{"compound": "SbNb2AsO10", "space_group": "Pm, monoclinic", "system": "under biaxial strain of +3.6% in the (001) plane, other dimensions fixed", "method": "PET-OMAD-S (machine-learned potential)", "energy difference ΔE with respect to the unstrained lattice [meV atom⁻¹]": 33.75, "average in-plane stress (tensile positive) [GPa]": 10.80}
{"compound": "ordered Hf0.75Zr0.25O2", "space_group": "P-4m2, tetragonal", "method": "revPBE", "calculated Eg^dir [eV]": 4.447}